Q: What does DD-PBE0 on r²SCAN geometries give for a single Cu interstitial in low-density amorphous SiO2 (charge 0, mean over cells' lowest sites) (remark: not checked against measurements; the glass is a bond-switching model)?
A: The E_sol (ref. free Cu atom) is 0.50 eV.

Q: What does PBEsol on r²SCAN geometries give for an additional Ga atom in F-doped silica glass (SiOF) with 7% F (charge 0, mean over cells' lowest sites) (remark: not checked against measurements; the glass is a bond-switching model)?
A: The insertion energy relative to bulk Ga is 2.80 eV and the E_sol (ref. free Ga atom) is -0.26 eV.

Task: estimate the r²SCAN result for an additional germanium atom in the amorphous Si3N4 matrix (charge +4, Fermi level at mid-gap, mean over cells' lowest sites) (remark: not checked against measurements; a learned potential made the glass; the guest binds to a flaw of the glass in some cells).
Answer: insertion energy relative to bulk Ge 7.11 eV and E_sol (ref. free Ge atom) 3.24 eV

Q: What does optB86b-vdW on r²SCAN geometries give for Ni at the Ta position (NiTa) in tantalum hemicarbide (space group P-3m1, #164) (remark: not checked against measurements)?
A: The Ni impurity formation energy, referenced to bulk Ni and bulk Ta is 2.73 eV.

Task: estimate the PBE0-D3(BJ) on r²SCAN+rVV10 geometries result for one CO2 molecule in amorphous hydrogenated silicon carbonitride (a-SiCN:H) containing 21 at.% hydrogen (Si46N32C26H28 model) (at one cell's lowest site, centred 1.59 Å from the nearest atom of the undisturbed glass, closest contact O to H 1.94 Å) (remark: not checked against measurements; the glass is a bond-switching model; for the intact gas, which may also react with the glass).
Answer: ΔE_sol (free gas → dissolved state, negative if exothermic) 0.45 eV

Task: estimate the r²SCAN result for an additional zinc atom in the amorphous MgAl2O4 matrix (charge +1, Fermi level at mid-gap, mean over cells' lowest sites) (remark: not checked against measurements; a learned potential made the glass).
Answer: insertion energy relative to bulk Zn 1.57 eV and E_sol (ref. free Zn atom) 0.09 eV

Q: What does PBEsol on r²SCAN geometries give for an extra La atom in amorphous Si2N2O (charge +3, Fermi level at mid-gap, mean over cells' lowest sites) (remark: not checked against measurements; a learned potential made the glass; the guest binds to a flaw of the glass in some cells)?
A: The insertion energy relative to bulk La is -0.40 eV and the E_sol (ref. free La atom) is -5.14 eV.

Q: What does PBEsol on rescaled r²SCAN geometries give for a H interstitial defect (H(i)) in titanium nitride (space group Fm-3m, #225) (most stable site, H taken from H2 gas) (remark: not checked against measurements)?
A: The solution energy without ZPE correction is 2.23 eV and the E_sol incl. r2SCAN ZPE is 2.35 eV.

Task: estimate the r²SCAN+rVV10 on rescaled r²SCAN geometries result for one N atom captured by the Al monovacancy in copper dialuminide (space group I4/mcm, #140) (N next to 4 Al, including the vacancy's formation, N taken from N2 gas, removed Al referred to the pure element) (remark: not checked against measurements).
Answer: solution energy without ZPE correction -0.37 eV and E_sol incl. r2SCAN ZPE -0.35 eV

Task: estimate the r²SCAN result for Cu at the N position (Cu(N)) in vanadium nitride (space group P-6m2, #187) (rich limits set by the pure elements or spontaneous vacancies, ignoring other compounds) (remark: not checked against measurements).
Answer: Cu impurity formation energy in the V-rich limit, referenced to bulk Cu 6.19 eV and Cu impurity formation energy in the N-rich limit, referenced to bulk Cu 8.90 eV

Q: What does r²SCAN on r²SCAN+rVV10 geometries give for one triplet O2 molecule in a-SiC:H with 42 at.% H (modeled as Si40C44H60) (at one cell's lowest site, centred 2.24 Å from the nearest atom of the undisturbed glass, closest contact O to H 2.32 Å) (remark: not checked against measurements; the glass is a bond-switching model; the search can miss sites where the gas takes an electron or reacts)?
A: The ΔE_sol (free gas → dissolved state, negative if exothermic) is 0.12 eV.

Task: estimate the r²SCAN result for a single Ba atom inserted into an amorphous SiCN:H network with 39 at.% H (charge +1, Fermi level at mid-gap, mean over cells' lowest sites) (remark: not checked against measurements; the glass is a bond-switching model; charge or spin leaves the guest in some cells; the glass settled further in some cells).
Answer: insertion energy relative to bulk Ba -0.18 eV and E_sol (ref. free Ba atom) -2.20 eV